DFT results

At the PBEsol level, Al3 Co5 Fe4 (Imm2, No. 44) shows a calculated density of 7.477 g cm⁻³, a mean NN distance of 2.423 Å, a lattice parameter a of 3.974 Å, a b-axis length of 11.93 Å, a unit-cell parameter c of 5.614 Å and a mean Fe–neighbor distance (8 nearest neighbors) of 2.432 Å.

According to r2SCAN, Mn3 Re1 Si4 Sr4 (I-42m, No. 121) has a calculated density of 4.411 g cm⁻³, a mean NN distance of 2.700 Å, a lattice parameter a of 5.836 Å, a unit-cell parameter c of 17.99 Å, a mean Mn–neighbor distance (4 nearest neighbors) of 2.493 Å and a mean Re–neighbor distance (4 nearest neighbors) of 2.417 Å.

At the r2SCAN level, Al2 S1 Se1 Te1 (Cc, No. 9) shows a calculated density of 3.380 g cm⁻³, a mean NN distance of 2.372 Å, a lattice parameter a of 10.44 Å, a b-axis length of 9.763 Å, a unit-cell parameter c of 7.255 Å and a conventional unit-cell parameter β of 129.0 °.

According to PBEsol, Hg1 Mg3 Se2 Te2 (Amm2, No. 38) has a calculated density of 4.738 g cm⁻³, a mean NN distance of 2.649 Å, a lattice parameter a of 4.420 Å, a b-axis length of 8.809 Å, a unit-cell parameter c of 12.36 Å and a mean Mg–neighbor distance (4 nearest neighbors) of 2.681 Å.

According to r2SCAN, Al1 Cl6 Ti1 (R-3, No. 148) has a calculated density of 2.787 g cm⁻³, a mean NN distance of 2.350 Å, a lattice parameter a of 6.031 Å, a unit-cell parameter c of 16.32 Å and a mean Cl–neighbor distance (2 nearest neighbors) of 2.385 Å.

At the r2SCAN level, Hg5 Se4 Te4 Zn3 (Cm, No. 8) shows a calculated density of 7.053 g cm⁻³, a mean NN distance of 2.589 Å, a lattice parameter a of 15.19 Å, a b-axis length of 8.711 Å, a unit-cell parameter c of 7.208 Å and a conventional unit-cell parameter β of 90.14 °.

At the r2SCAN level, Ti2V4MoWSi4 (Cm) shows a calculated density of 6.895 g cm⁻³, a mean NN distance of 2.502 Å, a lattice parameter a of 8.513 Å, a b-axis length of 6.549 Å, a unit-cell parameter c of 6.350 Å and a conventional unit-cell parameter β of 109.8 °.

According to r2SCAN, S4 Sb1 Sc8 Ta1 (Amm2, No. 38) has a calculated density of 4.528 g cm⁻³, a mean NN distance of 2.607 Å, a lattice parameter a of 12.87 Å, a b-axis length of 3.663 Å, a unit-cell parameter c of 12.30 Å and a mean Sb–neighbor distance (6 nearest neighbors) of 2.922 Å.

At the r2SCAN level, Ga2 Mg1 Y6 Zn3 (Cm, No. 8) shows a calculated density of 5.303 g cm⁻³, a mean NN distance of 3.031 Å, a lattice parameter a of 15.30 Å, a b-axis length of 5.065 Å, a unit-cell parameter c of 8.807 Å and a conventional unit-cell parameter β of 124.9 °.

At the r2SCAN level, Cu3 La4 Pt1 (Pmm2, No. 25) shows a calculated density of 7.742 g cm⁻³, a mean NN distance of 2.897 Å, a lattice parameter a of 3.989 Å, a b-axis length of 4.594 Å, a unit-cell parameter c of 11.02 Å and a mean La–neighbor distance (7 nearest neighbors) of 3.114 Å.

At the r2SCAN level, K2OsRuO6 (R-3m) (remark: doubtful) shows a calculated density of 6.513 g cm⁻³, a mean NN distance of 2.097 Å, a lattice parameter a of 5.517 Å, a unit-cell parameter c of 27.02 Å and a mean Os–neighbor distance (6 nearest neighbors) of 1.942 Å.

At the PBEsol level, Cd12 Gd1 La3 (P-6m2, No. 187) shows a calculated density of 8.182 g cm⁻³, a mean NN distance of 3.092 Å, a lattice parameter a of 6.767 Å, a unit-cell parameter c of 9.841 Å, a mean Gd–neighbor distance (12 nearest neighbors) of 3.278 Å and a mean La–neighbor distance (12 nearest neighbors) of 3.311 Å.

At the r2SCAN level, Ba4 S3 Si2 Te5 (P1, No. 1) shows a calculated density of 4.461 g cm⁻³, a mean NN distance of 2.549 Å, a lattice parameter a of 6.991 Å, a b-axis length of 7.040 Å, a unit-cell parameter c of 10.88 Å and a mean nearest-neighbour distance of S of 2.126 Å.

At the r2SCAN level, La3 O6 Sc1 Y2 (C2/m, No. 12) shows a calculated density of 4.983 g cm⁻³, a mean NN distance of 2.199 Å, a lattice parameter a of 6.661 Å, a b-axis length of 11.53 Å, a unit-cell parameter c of 6.759 Å and a conventional unit-cell parameter β of 109.2 °.

At the r2SCAN level, Be3 Cu1 Se2 Te2 (C2, No. 5) shows a calculated density of 5.100 g cm⁻³, a mean NN distance of 2.312 Å, a lattice parameter a of 12.20 Å, a b-axis length of 5.475 Å, a unit-cell parameter c of 5.419 Å and a conventional unit-cell parameter β of 115.1 °.

According to r2SCAN, Co1 Zr2 (I4/mcm, No. 140) has a calculated density of 7.273 g cm⁻³, a mean NN distance of 2.708 Å, a lattice parameter a of 6.295 Å, a unit-cell parameter c of 5.563 Å and a mean Zr–neighbor distance (15 nearest neighbors) of 3.164 Å. Experimentally, it has a = 6.367, c = 5.513 Å (CuAl2 type).

According to r2SCAN, As2 Ga5 In1 N3 P1 (Cm, No. 8) has a calculated density of 5.539 g cm⁻³, a mean NN distance of 2.121 Å, a lattice parameter a of 6.255 Å, a b-axis length of 10.84 Å, a unit-cell parameter c of 6.070 Å and a conventional unit-cell parameter β of 90.18 °.

According to r2SCAN, Fe1 Mn2 Ni4 Pt4 (Immm, No. 71) has a calculated density of 13.52 g cm⁻³, a mean NN distance of 2.572 Å, a lattice parameter a of 2.736 Å, a b-axis length of 3.530 Å, a unit-cell parameter c of 30.05 Å and a mean Fe–neighbor distance (12 nearest neighbors) of 2.690 Å.

At the r2SCAN level, Ag2 Au6 Sn1 (Imm2, No. 44) shows a calculated density of 15.49 g cm⁻³, a mean NN distance of 2.906 Å, a lattice parameter a of 4.179 Å, a b-axis length of 8.821 Å, a unit-cell parameter c of 8.819 Å and a mean Au–neighbor distance (12 nearest neighbors) of 2.942 Å.

According to r2SCAN, Zr6C3N (C2) has a calculated density of 6.404 g cm⁻³, a mean NN distance of 2.275 Å, a lattice parameter a of 5.722 Å, a b-axis length of 10.00 Å, a unit-cell parameter c of 5.720 Å and a conventional unit-cell parameter β of 108.9 °.

At the r2SCAN level, Al8 Co1 Ni4 Rh1 (P2/m, No. 10) shows a calculated density of 5.533 g cm⁻³, a mean NN distance of 2.422 Å, a lattice parameter a of 6.912 Å, a b-axis length of 4.036 Å, a unit-cell parameter c of 7.000 Å and a conventional unit-cell parameter β of 109.7 °.

According to rev-vdW-DF2, F5 Ni1 (C2/c, No. 15) has a calculated density of 3.785 g cm⁻³, a mean NN distance of 1.783 Å, a lattice parameter a of 9.041 Å, a b-axis length of 4.675 Å, a unit-cell parameter c of 6.697 Å and a conventional unit-cell parameter β of 107.7 °.

According to HSE06, Ag2 Cl4 Cu1 Li1 (I-42m, No. 121) has a calculated density of 3.742 g cm⁻³, a mean NN distance of 2.432 Å, a lattice parameter a of 5.651 Å, a unit-cell parameter c of 11.89 Å, a mean Ag–neighbor distance (4 nearest neighbors) of 2.608 Å and a mean Cu–neighbor distance (4 nearest neighbors) of 2.370 Å.

At the PBEsol level, Bi3 O12 Sb1 W2 (Cm, No. 8) shows a calculated density of 8.902 g cm⁻³, a mean NN distance of 2.033 Å, a lattice parameter a of 16.02 Å, a b-axis length of 3.803 Å, a unit-cell parameter c of 8.152 Å and a conventional unit-cell parameter β of 100.7 °.